Computed values

Calculations on Ru(cyclo[CH2CHCHCHCHCH])(C6H6) adsorbed on Ru(0001) with rev-vdW-DF2 yield a net charge of the adsorbed species by Bader analysis of -0.85 e, a work-function difference between the surface with and without the adsorbate, one adsorbate per 1.59 nm² of -1.22 eV and a top harmonic vibrational frequency of the adsorbed species of 3063 cm-1.
With r2SCAN+rVV10, we obtain for AlMeCl2 adsorbed on α-cristobalite SiO2(101) with 2.4 OSiMe3 and 2.4 OH per nm² (coverage 0.61 per nm², intact) (remark: distant slab atoms move, so it may depend on the cell's size; one of several forms of this termination) a net charge of the adsorbed species by Bader partitioning of 0.04 e and an adsorbate-induced shift of the vacuum level of 0.41 eV.
Calculations on N2H4 adsorbed on a free monolayer of h-BN (coverage 0.74 per nm², intact) with r2SCAN+rVV10 yield a net charge of the adsorbed species by Bader partitioning of 0.00 e and an adsorbate-induced shift of the vacuum level of -0.05 eV.
Calculations on WCl₆ on hydroxylated monoclinic ZrO₂(1̄11) with 4.5 bridging OH per nm² (coverage 0.75 per nm², intact) with r2SCAN+rVV10 (remark: at best metastable, as a reacted form is lower in r2SCAN+rVV10; a bond of the surface opens) yield a net charge of the adsorbed species by Bader partitioning of -0.52 e and an adsorbate-induced shift of the vacuum level of 1.08 eV.
With r2SCAN+rVV10, we obtain for PMe3 adsorbed on bare Cu(111) (coverage 1.14 per nm², intact) a net charge of the adsorbed species by Bader partitioning of 0.21 e and a work function change upon adsorption of -1.40 eV.
With r2SCAN+rVV10, we obtain for Mo(CO)₆ adsorbed on the clean m-HfO₂(1̄11) surface (coverage 0.76 per nm², intact) a net charge of the adsorbed species by Bader partitioning of -0.20 e and an adsorbate-induced shift of the vacuum level of 0.55 eV.
Calculations on Si(NMe2)4 adsorbed on hydroxylated α-Al2O3(0001), with 15.3 bridging OH per nm² (coverage 0.73 per nm², intact) with r2SCAN+rVV10 yield a net charge of the adsorbed species by Bader partitioning of 0.03 e and an adsorbate-induced shift of the vacuum level of 0.16 eV.
Calculations on CH3C(CH3)NCH adsorbed on Si-terminated CoSi2(111) with rev-vdW-DF2 yield a net charge of the adsorbed species by Bader analysis of -1.01 e, a work-function difference between the surface with and without the adsorbate, one adsorbate per 1.12 nm² of -1.31 eV and a top harmonic vibrational frequency of the adsorbed species of 3043 cm-1.
Calculations on surface-bound Mo((CH₃)₃CN) on Mo₅Si₃ (110), Si-terminated with rev-vdW-DF2 yield a net charge of the adsorbed species by Bader analysis of -0.43 e, a work-function difference between the surface with and without the adsorbate, one adsorbate per 1.01 nm² of -0.89 eV and a top harmonic vibrational frequency of the adsorbed species of 3020 cm-1.
Calculations on TiCl₄-adsorbed slab of hydroxylated β-Ga₂O₃(010) with 5.8 terminal OH and 5.8 bridging OH per nm² (coverage 0.73 per nm², intact) with r2SCAN+rVV10 yield a net charge of the adsorbed species by Bader partitioning of -0.13 e and an adsorbate-induced shift of the vacuum level of 1.29 eV.
With r2SCAN+rVV10, we obtain for tBuOH adsorbed on bare Co(0001) (coverage 1.19 per nm², intact) a net charge of the adsorbed species by Bader partitioning of -0.01 e, a work function change upon adsorption of -1.35 eV and an adsorbate spin magnetic moment from Hirshfeld partitioning (absolute value) of 0.04 μB.
Calculations on MoF6 adsorbed on Mo(110), with half a layer of O in threefold hollows (2×1) (coverage 0.89 per nm², intact) with r2SCAN+rVV10 (remark: partly dissociated, with a bond stretched by over 18%; at best metastable, as a reacted form is lower in r2SCAN+rVV10; a bond of the surface opens) yield a net charge of the adsorbed species by Bader partitioning of -1.37 e, a work function change upon adsorption of 0.90 eV and an adsorbate spin magnetic moment from Hirshfeld partitioning (absolute value) of 1.76 μB.
Calculations on atomic N on the mono-Cl Si(100) 2×1 dimer surface (coverage 0.85 per nm²) with r2SCAN+rVV10 (remark: the gap nearly closes, so it's sensitive to the cell and method; a bond of the surface opens) yield a net charge of the adsorbed species by Bader partitioning of -2.02 e, an adsorbate-induced shift of the vacuum level of 0.16 eV and an adsorbate spin magnetic moment from Hirshfeld partitioning (absolute value) of 0.31 μB.
Calculations on CO₂(ads) on O-precovered Ir(111) with an O areal density of 9.7 × 10^14 cm⁻² (1.03 nm² cell) with rev-vdW-DF2 (remark: the search may have missed a lower arrangement of the layer) yield a net charge of the adsorbed species by Bader analysis of -0.01 e, an adsorption-induced work function change of -0.05 eV and a top harmonic vibrational frequency of the adsorbed species of 2334 cm-1.
With rev-vdW-DF2, we obtain for Rh(PF3)2 adsorbed on Si-terminated MnP-type RhSi(011) (axes b < a < c) a net charge of the adsorbed species by Bader analysis of -0.40 e, a work-function difference between the surface with and without the adsorbate, one adsorbate per 1.58 nm² of 0.25 eV and a top harmonic vibrational frequency of the adsorbed species of 834 cm-1.
With rev-vdW-DF2, we obtain for Ti(C2H5)CpCl2 adsorbed on Al-terminated γ-TiAl(110) a net charge of the adsorbed species by Bader analysis of -1.86 e, a work-function difference between the surface with and without the adsorbate, one adsorbate per 1.83 nm² of -0.10 eV and a top harmonic vibrational frequency of the adsorbed species of 3144 cm-1.